Calculated properties

In2PBi [I-42d] by DFT (r2SCAN) => formation energy -0.2 eV/atom
Ti2TaVGe2 [P-4m2] by hybrid DFT (HSE06) => formation energy -0.6 eV/atom